DFT results

LAK on r2SCAN geometries run on amorphous InGaZnO4 (cooled at 3 K/ps), Zn atom (bonded to 5 O at 1.89 to 2.33 Å), defect-free, quenched sample 1 (remark: such values missed their lab check; a learned potential made the glass; the sign means little, as η is near 1) finished: quadrupole coupling C_Q of ⁶⁷Zn = -28.1 MHz
harmonic transition-state theory on optB88-vdW//rev-vdW-DF2 run on the reaction Ta((CH3)3CN)* → Ta* + (CH3)3CN* on N-terminated ε-TaN(10-11) (remark: the same calculation in rev-vdW-DF2 missed its lab check on barriers; no saddle, and the path may rise further) finished: log10 of the forward rate constant in s⁻¹ (200 °C) = 1.3, log10 of the forward rate constant in s⁻¹ (300 °C) = 3.3, log10 of the forward rate constant in s⁻¹ (400 °C) = 4.7, log10 of the backward rate constant in s⁻¹ (300 °C, per site at unit coverages) = 5.1
ωB97M-V//ωB97X-D3(BJ) run on formation of Al(SiClF2)(CH3)2 from Al(CH3)2Cl and SiF2 via gas-phase insertion finished: reaction enthalpy at 298 K = -50.3 kJ/mol, Gibbs energy of reaction at 100 °C and 1 bar = 8.7 kJ/mol, Gibbs energy of reaction at 200 °C and 1 bar = 25.4 kJ/mol, Gibbs energy of reaction at 300 °C and 1 bar = 41.9 kJ/mol, Gibbs energy of reaction at 400 °C and 1 bar = 58.4 kJ/mol
r2SCAN + T-matrix and Boltzmann transport run on wurtzite ZnO (P63mc), Sn on Zn's site, charge +2, no free-carrier scattering, averaged over directions (remark: this method missed its lab check on dopants that give free carriers; the defect's scattering is probably a little low; the change in the bonds probably reaches beyond the atoms calculated) finished: lattice thermal conductivity at 300 K (1e17 defects/cm³) = 48.1 W/(m K), lattice thermal conductivity at 300 K (1e18 defects/cm³) = 47.7 W/(m K), lattice thermal conductivity at 300 K (1e19 defects/cm³) = 45.1 W/(m K), lattice thermal conductivity at 300 K (1e20 defects/cm³) = 32.7 W/(m K), lattice thermal conductivity at 300 K (1e21 defects/cm³) = 13.7 W/(m K)
B3LYP-D4/C-PCM with 12 explicit outer waters run on YF3(OH)(H2O)4⁻ (aq), dodecahedral, singlet finished: mean bond length from Y to F = 2.243 Å, mean bond length from Y to hydroxide = 2.267 Å, mean bond length from Y to water = 2.540 Å, number of hydrogen bonds donated to the outer waters = 6, number of hydrogen bonds accepted from the outer waters = 11
r2SCAN+rVV10 run on F-exchanged Si(110):H (one H per top Si atom) with 4.8 H per nm² converted to F, 1.25 nm² cell (remark: this method missed its lab check on level shifts) finished: highest occupied level of the slab's upper half (relative to vacuum) = -5.63 eV, lowest unoccupied level of the slab's upper half (relative to vacuum) = -4.43 eV
r2SCAN+rVV10 run on hydroxylated α-Al2O3(0001) slab carrying 15.3 bridging OH groups per square nanometer of surface, surface O atom (bonded to 2 Al, and to Si of the adsorbate; accepting an H bond from O; 0.2 Å above the adsorbate-free surface's top heavy atom) beside the adsorbed product of the step O-H* + SiPh(OMe)3 → O-SiPh(OMe)2* + MeOH, coverage 0.73 per nm² (remark: the product may have lower forms) finished: shortest bond length O-Al = 1.86 Å, longest bond length O-Al = 2.08 Å, bond length O-Si (to the adsorbate) = 1.61 Å, hydrogen-bond length from H to its acceptor (accepted from O) = 2.28 Å
rev-vdW-DF2 run on a-SiO2 surface at a coverage of 4.1 OH/nm², band of the skeletal bend at N bonded to two C and Hf (mixed with the torsion of CH3 bonded to N; torsion of CH3 bonded to C; one mode per cell) at the reacting site before the step O-H* + O-Hf(NEtMe)3* → (O)2Hf(NEtMe)2* + HNEtMe (earlier: Hf(NEtMe)4 binds at O-H and loses NEtMe as HNEtMe), 1.5 nm² cell (remark: such values missed their lab check in r2SCAN+rVV10; one small patch, and a learned potential made the glass; less sure, as it couples to atoms that were held) finished: harmonic wavenumber = 320 cm-1
ωB97M-V/SMD//B3LYP-D4 run on aq. reaction producing H2 + Ge(OH)2(SiH3)2 from H2O + GeH(OH)(SiH3)2, undissociated molecules at 1 mol/L in pure water, no explicit solvent (remark: checked against only a few measurements) finished: Gibbs energy of reaction at 25 °C = -15.3 kJ/mol, electronic energy of reaction = -2.1 kJ/mol
transition-state theory on optB88-vdW//r2SCAN+rVV10 run on bare Ru(0001), reaction [C4H9S]* + Ti(NMe2)4 → NMe2* + [C4H9S]Ti(NMe2)3 (Ti(NMe2)4 = tetrakis(dimethylamido)titanium) at a full inhibitor layer of butanethiol (bound by BuSH → C4H9S* + ½ H2; 5.7 per nm²), less one molecule per cell,, 1.57 nm² cell, gas at 10 Pa (remark: not checked against measurements; from a constrained structure, not a true saddle; with estimated vibrations) finished: log10 of the rate constant of the reaction from the adsorbed state in s⁻¹ (250 °C) = -31.5
DD-PBE0 on HSE06 geometries run on zinc-blende indium monophosphide, indium vacancy (V_In), charge -1, spin 1, about C2v symmetry, nucleus: In with 4 P at 2.53 to 2.59 Å, 4.86 Å from the atom with the most spin, mean of 4 alike (remark: a lower, rearranged state exists; the ground state is unsure; the isotropic part lacks core polarization) finished: isotropic ¹¹⁵In hyperfine coupling a = 12.5 MHz, axial ¹¹⁵In hyperfine coupling b (A∥ = a + 2b) = 2.22 MHz
PBE0-D3(BJ)//ωB97X-D3(BJ) run on gas-phase ion-pair formation e⁻ + MoMe(CO)3 → Mo(CO)3⁺ + CH3⁻ + e⁻ (remark: not checked against measurements) finished: thermochemical threshold energy at 0 K = 9.81 eV
PBE0-D3(BJ)//ωB97X-D3(BJ) run on gaseous NSi2H6, name: disilylaminyl radical (remark: this method's mean absolute error is over its lab check's limit) finished: adiabatic electron affinity = 2.86 eV
r2SCAN-D4//ωB97X-D3(BJ) run on gas-phase ion-pair formation e⁻ + TaCl4(OMe) → TaCl3(OMe)⁺ + Cl⁻ + e⁻ (remark: not checked against measurements) finished: thermochemical threshold energy at 0 K = 6.78 eV
ωB97X-D3(BJ) run on the gas-phase reaction MoO2Br2 + SiF(OSiH3)3 → MoO(OSi(OSiH3)3)Br2F, second reactant: a molecular model of a fluoride; surface modeled: silica finished: Hirshfeld charge on the Mo in the first reactant = 0.83 e, Si-F distance (reacting bond in the second reactant) = 1.58 Å, Si-F Mayer bond order (reacting bond in the second reactant) = 1.22, Hirshfeld charge on the Si at the reaction site in the second reactant = 0.63 e
r2SCAN+rVV10 run on GaMe3 adsorbed on TiN(111), with a full layer of O in the places of the next N, and H on one O in three, coverage 1.08 per nm², intact (remark: not checked against measurements; an idealized termination) finished: adsorption energy (negative if bound) = -1.16 eV
transition-state theory on r2SCAN+rVV10 (no better than guessing on published processes) run on bare Cu(111) as against amorphous HfO2 with 6.7 × 10¹⁴ OH/cm², initial uptake of (cyclopentadienyl)tris(dimethylamido)hafnium after the inhibitor bis(dimethylamino)dimethylsilane (100 Pa; a layer with a one-molecule gap in each cell wherever it stays), precursor at 10 Pa (remark: this method missed its lab check on sticking probabilities; first steps on ideal surfaces, not a film's selectivity; one patch of a glass that a learned potential made; this approach missed its lab check on selectivity; uptake on Cu(111) may be too high; uptake on HfO2 is rough) finished: log10 of the uptake rate on Cu(111) over that on HfO2 (150 °C) = 0.8, log10 of the uptake rate on Cu(111) over that on HfO2 (250 °C) = 2.6, log10 of the uptake rate on Cu(111) over that on HfO2 (350 °C) = 3.3
r2SCAN+rVV10 run on a free-standing (001) film of 6 cation layers cut from tetragonal (P42/nmc) Hf0.5Zr0.5O2, indexed on a 3.6 × 3.6 × 5.2 Å cell, Hf and Zr in alternate planes, with 1 × (O added as a peroxide) on each face per 26 Å² cell (remark: not checked against measurements) finished: mean bond length in cation layer 1 (counted from the surface, mean of both faces) = 2.108 Å, mean bond length in cation layer 2 (counted from the surface, mean of both faces) = 2.130 Å, mean bond length in cation layer 3 (counted from the surface, mean of both faces) = 2.139 Å
PBEsol + non-self-consistent spin-orbit coupling on rescaled r2SCAN geometries run on Ir (iridium) (#225), freestanding [111]-oriented nanowire, 0.81 nm in diameter,, 24 atoms per repeat, 300 K, current along the wire (remark: not checked against measurements; functionals differ widely on its moments; the k-mesh may miscount a channel) finished: ballistic conductance (Fermi level shifted by -0.2 eV) = 2.60 G₀, ballistic conductance (Fermi level shifted by -0.1 eV) = 2.56 G₀, ballistic conductance (Fermi level shifted by +0.1 eV) = 2.20 G₀, ballistic conductance (Fermi level shifted by +0.2 eV) = 2.72 G₀
HSE06 hybrid DFT run on F interstitial in 1:1:4 (In:Ga:Zn) amorphous In-Ga-Zn oxide, at a site where it rests at charge -1 as a fluoride ion, with F bonded to Zn at 1.96 Å, Zn at 2.03 Å, Fermi level at the conduction band minimum, against ½F2 (remark: a learned potential made the glass; not checked against measurements; one site in one model) finished: formation energy (charge -1) = -3.11 eV
B2GP-PLYP-D3(BJ)//ωB97X-D3(BJ) run on gaseous Ni(C2H4), name: (ethylene)nickel (remark: not checked against measurements) finished: vertical ionization energy = 7.58 eV, adiabatic ionization energy = 7.41 eV, vertical electron affinity = -0.01 eV
ωB97M-V//ωB97X-D3(BJ) run on the gas-phase dissociative electron attachment e⁻ + CHI → CH⁻ + I (remark: not checked against measurements; a ground state's spin is unsure) finished: thermochemical threshold energy at 0 K = 1.37 eV
transition-state theory on r2SCAN+rVV10 run on bare TiO2-terminated tetragonal SrTiO3(001), etch step CF3I(g) → CF3 (on 1 O and 1 Ti) + I (on 1 Ti) (CF3I breaking its C-I bond), 1.21 nm² cell (remark: not checked against measurements) finished: log10 of the rate of crossing the barrier in s⁻¹ (from the gas at 1 Torr, per free site, 25 °C) = -23.3, log10 of the rate of crossing the barrier in s⁻¹ (from the gas at 1 Torr, per free site, 250 °C) = -12.9, log10 of the rate of crossing the barrier in s⁻¹ (from the gas at 1 Torr, per free site, 600 °C) = -7.2, log10 of the rate constant of crossing the barrier in s⁻¹ (from the adsorbed state, 25 °C) = -20.7, log10 of the rate constant of crossing the barrier in s⁻¹ (from the adsorbed state, 250 °C) = -6.5, log10 of the rate constant of crossing the barrier in s⁻¹ (from the adsorbed state, 600 °C) = 1.1
ωB97M-V//ωB97X-D3(BJ) run on gas-phase ion-pair formation e⁻ + Ir(MeCp)(C2H4)2 → Ir(MeCp)(C2H4)⁻ + C2H4⁺ + e⁻ (remark: not checked against measurements) finished: thermochemical threshold energy at 0 K = 11.48 eV
r2SCAN-D4//ωB97X-D3(BJ) run on gas-phase DEA reaction CHBrI + e⁻ → CBrI⁻ + H (remark: not checked against measurements) finished: thermochemical threshold energy at 0 K = 1.61 eV
rev-vdW-DF2//r2SCAN+rVV10 run on HCHO adsorbed on Si0.5Ge0.5(100)-(2×1), with one H on each dimer atom, coverage 0.82 per nm², reacted: CH3O (with H from the surface, on Si) (remark: not checked against measurements; one random arrangement of the alloy; other products may be lower) finished: reactive adsorption energy from the gas (negative if exothermic) = -1.94 eV
r2SCAN meta-GGA run on an extra Ag atom in amorphous TiSi, relaxed from the largest voids, mean over sites (remark: this method missed its lab check; a learned potential made the glass; other atoms move most in some hops; single hops understate the barrier to diffusion) finished: barrier of the easiest single hop = 0.98 eV, solution energy at the easiest hop's saddle (against bulk Ag) = 2.22 eV
r2SCAN+rVV10 run on hydroxylated monoclinic ZrO2(-111) (4.5 bridging OH per nm²) with adsorbed Br2, coverage 0.75 per nm², intact (remark: not checked against measurements; a bond of the surface opens) finished: adsorption energy (negative if bound) = -0.87 eV
RPBE//r2SCAN+rVV10 run on GaF3(01-12) at its fivefold site, reaction Ga* + 3 F* + NH3(g) → Ga vacancy + GaF3(NH3)(g) at a top Ga atom (originally bonded to 5 F), 2.01 nm² cell (remark: not checked against measurements) finished: overall reaction energy per atom removed = 0.98 eV
RPBE on rescaled rev-vdW-DF2 geometries run on substitutional C at the Ni site 1.7 Å below the Ni/Si-terminated NiSi(111) surface, axes b < a < c, C relaxes off the site (remark: the same calculation in rev-vdW-DF2 missed its lab check on pure metals) finished: substitution energy (C taken from gaseous CH4 minus 2 H2, Ni returned to ferromagnetic solid Ni) = 3.83 eV, segregation energy (from the like site 4.0 Å deep, negative if this site is favored) = -0.54 eV
DD-PBE0 run on an interstitial O2 molecule in amorphous In-Ga oxide (In:Ga = 2:1), at a site beside a void where it rests at charge 0 as a triplet O2 molecule, with O bonded to In at 2.40 Å, and O bonded to In at 2.63 Å (remark: a learned potential made the glass; not checked against measurements, and a related check on crystals missed; one site in one model) finished: effective correlation energy U = 1.11 eV
r2SCAN meta-GGA run on amorphous ternary oxide containing indium and zinc in a mole ratio of 2 to 1, O atom (bonded to 2 In and 2 Zn at 1.94 to 2.14 Å), defect-free, quenched sample 1 (remark: such values missed their lab check; a learned potential made the glass; the sign means little, as η is near 1) finished: quadrupole coupling C_Q of ¹⁷O = 2.33 MHz, field-gradient asymmetry η = 0.98